Task: estimate the r²SCAN result for Cd2Zn3S2Se3 [R3m].
Answer: hole effective mass (harmonic mean over directions) 0.408 m_0

Task: estimate the AM05 result for cubic Ni2AuGa [No. 225].
Answer: formation enthalpy -0.22 eV atom⁻¹

Q: What does GGA-PBEsol give for trigonal Ti2W3CN4 [No. 156]?
A: The mean atomic volume is 9.9 Å³/atom.

Task: estimate the GGA-PBEsol result for Y3InO [Pm-3m] (on the lattice of Y3AlO).
Answer: DOS within ~0.2 eV of E_F 0.520 states/eV per atom, free-carrier plasma energy averaged over all directions 3.991 eV and orientationally averaged ρλ figure of merit 15.44 10⁻¹⁶ Ω m²

Q: What does GGA-PBEsol give for orthorhombic WNi2 [No. 71]?
A: The lowest optical phonon frequency at Γ (imaginary shown as negative) is 143.9 cm⁻¹.

Task: estimate the MACE-MPA-0 (machine-learned potential) result for orthorhombic Ba2Zn3S5 [No. 65].
Answer: mean atomic volume 25.9 Å³/atom

Q: What does PBEsol0 give for spinel Ni2GeO4 (ε_biax = -2% in the (001) plane)?
A: The maximum site-projected spin moment is 1.718 μ_B, the total energy per atom referenced to zero strain is 8.805 meV per atom and the half-trace of the in-plane stress tensor (compression negative) is -7.504 GPa.
Measurements on unstrained Ni2GeO4 (cubic, Fd-3m) find an ordered moment of 2.2 μB (for Ni, 4.2 K).

Task: estimate the GGA-PBEsol result for monoclinic BeCdSeTe [No. 9].
Answer: highest zone-center phonon frequency of the computed cell 487.5 cm⁻¹ and excess enthalpy over a mechanical mixture of I-42d Be2SeTe and I-42d Cd2SeTe 18.67 meV per atom

Task: estimate the HSE06 result for InGa2Al2As5 [I-4m2] (remark: without LO-TO splitting).
Answer: top zone-centre optical mode 385 cm⁻¹

Q: What does PET-OMAD-S (machine-learned potential) give for monoclinic ScGa2AlN4 [No. 10]?
A: The formation enthalpy is -0.90 eV atom⁻¹.

Task: estimate the MACE-MPA-0 (machine-learned potential) result for La2Rh6BC [Fm-3m].
Answer: mean atomic volume 15.5 Å³/atom

Q: What does HSE03+SOC give for Pb3Hg2S3Te2 [R3m] (remark: doubtful: the gap is so narrow that the bands may be crossed or inverted)?
A: The computed minimum vertical band gap is 0.570 eV.